At the r²SCAN level, tetragonal Mn₂CrGeN (P4̄m2) shows a Ge 4p orbital occupancy per atom of 3.4, a band center ε_4p − EF of occupied Ge states of -3.52 eV, a N 2p orbital occupancy per atom of 4.4 and a band center ε_2p − EF of occupied N states of -6.09 eV. According to r²SCAN, orthorhombic GaY₄SbN (Cmcm) has a mean atomic volume of 24.1 Å³ per atom. According to r²SCAN, rhombohedral Ir₃RhCo₂ (R3̄m) has a Co 3d orbital occupancy per atom of 7.6, a band center ε_3d − EF of occupied Co states of -2.97 eV, a Rh 4d orbital occupancy per atom of 8.2, a band center ε_4d − EF of occupied Rh states of -3.37 eV, an Ir 5d orbital occupancy per atom of 7.9 and a band center ε_5d − EF of occupied Ir states of -3.77 eV. At the r2SCAN+rVV10 level, monoclinic TaAgTl₂S₄ (P2₁/c) shows an average electron effective mass of 1.40 mₑ. According to r²SCAN, TaRuGa (P-62m) has a plasma frequency of 1.97 eV, an rms band velocity at the Fermi level of 3.03 ×10⁵ m/s, a ρ0λ product of 43.9 ×10⁻¹⁶ Ω m², a lowest free-carrier plasma energy of 1.71 eV, an ωp,max of 2.09 eV and a product of bulk resistivity and mean free path (ρ0λ) along the optimal axis of 40.5 ×10⁻¹⁶ Ω m². According to r2SCAN+rVV10, monoclinic MoNb₂Se₂S₄ (Cm) has a Nb 4d projected DOS at the Fermi level (states/eV per Nb atom) of 0.63, a Mo 4d projected DOS at the Fermi level (states/eV per Mo atom) of 0.16, a Se 4p projected DOS at the Fermi level (states/eV per Se atom) of 0.035 and a S 3p projected DOS at the Fermi level (states/eV per S atom) of 0.082. According to HSE06, monoclinic VK₂I₅ (C2) has a calculated electronic band gap of 2.29 eV. According to r2SCAN+U shifted to the HSE06 gap, Li4Nb3V3Sb2O16 (Cm) has a calculated absorption onset energy minus bandgap of 0.10 eV, a direct optical absorption onset E_onset at 10 μm⁻¹ of 3.00 eV, a coefficient of direct absorption for 589 nm light of 1.9 per μm and an ideal solar cell efficiency for a 0.5 μm thick absorber with direct absorption only of 24.5 %. According to r²SCAN, monoclinic CrMoY₂C₃ (Cm) has a NN Cr–C separation of 1.91 Å, a NN Mo–C separation of 2.02 Å and a NN Y–C separation of 2.45 Å. At the r²SCAN level, rhombohedral Sc₂GeTe (R3̄m) shows an ε″ (interband, 3 eV) of 13 and an ε″ (interband, 5 eV) of 7.5. At the r2SCAN+rVV10 level, orthorhombic ZnY₆Se₄ (Cmcm) shows a mean atomic volume of 24.9 Å³ per atom. According to r2SCAN+U, monoclinic SnNi₃Li₄O₈ (C2/m) has a net spin moment of 0.25 μB/atom. According to r²SCAN, tetragonal Zn₃Au₄CaSr₂ (P4̄m2) has an E_form of -0.58 eV per atom. At the r2SCAN+U level, monoclinic V₂Nb₂MgO₈ (C2) shows a linear pressure coefficient of Eg of 5.4 meV/GPa, a calculated hydrostatic deformation potential of the gap (dE_g/dlnV) of -0.43 eV, a calculated direct band gap deformation potential ∂Eg,dir/∂ln V of -0.39 eV, a d(log moment)/d(log volume) of 0.18 and a bulk modulus B of 79.9 GPa. At the r2SCAN+rVV10 shifted to the HSE06 gap level, monoclinic AlS (C2/m) shows a refractive index at 589 nm at 41° to the c axis of 2.33, a refractive index along the b axis at 589 nm of 2.39 and a n(589 nm) at 12° from the a axis of 2.42. At the r²SCAN level, monoclinic CoTaSi (P2₁/m) shows an ε″ (interband, 3 eV) of 17 and an ε″ (interband, 5 eV) of 10.